Simulation summary

r²SCAN+rVV10 predicts that the (010) surface of Cs3(P2O2F10)(PF6) (P-1) has a surface energy σ of 0.22 J/m2.